DFT results

crystal & space group & system & theory & remark & result \\
\hline
Cs$_{2}$HOCl(010) surface & P2$_{1}$/m, #11 & 9.3 Å film & r²SCAN & - & theoretical band gap 3.91 eV \\
Ba$_{4}$As & I4/m, #87 & K$_{Ba}$ center, 1 in 20 & HISS & - & density of states within about 0.4 eV of the Fermi level 0.725 states/eV per atom \\
Hf$_{5}$Ru$_{4}$Co(101) surface & P4/mmm, #123 & 12.5 Å film & LDA & - & work function 3.89 eV \\
SrMg$_{2}$Y & P4/mmm, #123 & - & MACE-MPA-0 (machine-learned potential) & without LO-TO splitting & highest zone-center phonon 184 cm⁻¹ \\
Ti$_{6}$PdSn & Pm$\bar{3}$, #200 & Ti$_{Sn}$ (q = 0) center, 32-atom cell & HSE & - & density of states within about 0.4 eV of the Fermi level 0.907 states/eV per atom \\
Sc2Ru3Al & Cmmm & (100) surface, 6.5 Å film & HSE & - & work function 4.31 eV \\
Ca$_{2}$PtAl$_{3}$ & P6$_{3}$/mmc, #194 & Al$_{Pt}$ (q = 0) center, 36-atom cell, from the pure elements & r2SCAN+SOC & doubtful: it includes the strain energy of another functional's geometry & formation energy 2.33 eV \\
tetragonal LaVO4 & I41/amd & Gd substituting for V, 1 in 6 & PBEsol+SOC & - & net spin moment of the cell 4.959 μB; largest spin moment on one atom 6.452 μB; largest orbital moment on one atom, in size 0.059 μB \\
CeCr$_{2}$CSi$_{2}$ & P4/mmm, #123 & - & GGA-PBEsol & - & density of states within about 0.4 eV of the Fermi level 1.270 states/eV per atom \\
LaNiCuSi$_{2}$(100) surface & P4/nmm, #129 & 6.1 Å film & optPBE-vdW & - & density of states within about 0.2 eV of the Fermi level 0.721 states/eV per atom \\
Si$_{27}$PC$_{4}$ & P1, #1 & close pair & GGA-PBEsol & doubtful: the cell isn't fully relaxed & density of states within about 0.4 eV of the Fermi level 0.152 states/eV per atom; interaction energy of the pair (negative for attraction) 0.589 eV \\
HfZrTi$_{2}$As$_{2}$ & Cmcm, #63 & - & GGA-PBEsol & - & bulk modulus 152 GPa \\
Cu$_{2}$Al$_{3}$ & P$\bar{3}$m1, #164 & - & HSE & - & density of states within about 0.4 eV of the Fermi level 0.219 states/eV per atom \\
Cu$_{5}$Si$_{2}$S$_{7}$ & C2, #5 & - & optB88-vdW & - & density of states within about 0.4 eV of the Fermi level 0.436 states/eV per atom \\
Bi$_{3}$S$_{4}$ & R$\bar{3}$m, #166 & - & r2SCAN+D3(BJ) & - & volume 26.2 Å³ per atom \\
wadsleyite (Mg$_{2}$SiO$_{4}$) & Imma, #74 & C$_{Si}$ center, 1 in 8 & rMS-RPBEl & doubtful: it includes the strain energy of another functional's geometry & substitution energy 6.08 eV \\
TaRu$_{3}$ & - & slab model of the (0001) surface, about 9 Å thick, with Rh for the outermost Ru & HSE & - & density of states within about 0.2 eV of the Fermi level 0.659 states/eV per atom \\
W$_{3}$Mo$_{2}$S$_{7}$Se$_{3}$ & Cm, #8 & - & rVV10 & - & theoretical band gap 0.85 eV \\
Sr$_{2}$Pt$_{4}$Al$_{3}$Si & C222, #21 & Pb$_{Al}$ center (4-fold site), 1 in 9 & HSE & - & density of states within about 0.4 eV of the Fermi level 0.357 states/eV per atom \\
CsFeS$_{2}$O$_{8}$ & P$\bar{3}$, #147 & N$_{O}$ center (2-fold site), 12.5% N & LDA & not the ground state & net spin moment of the cell 4 μB; largest spin moment on one atom 3.377 μB \\
Cd$_{2}$HgSeTe$_{2}$ & Cm, #8 & Cd$_{Hg}$ (q = 0) center, 36-atom cell & GW (G0W0@r2SCAN) & - & theoretical widest gap near the Fermi level 0.726 eV; theoretical gap between filled and empty levels 0.726 eV \\
Li$_{2}$ZnSi(0001) surface & P6$_{3}$/mmc, #194 & 4.1 Å film & GGA-PBEsol & - & ionization energy 1.98 eV \\
Mg$_{4}$IrZn & I4/mcm, #140 & - & GGA-PBEsol & - & density of states within about 0.4 eV of the Fermi level 0.410 states/eV per atom \\
chalcopyrite-type ZnSnP$_{2}$ & - & Sn-site vanadium, 1 in 8 & GGA-PBEsol & - & substitution energy 0.74 eV \\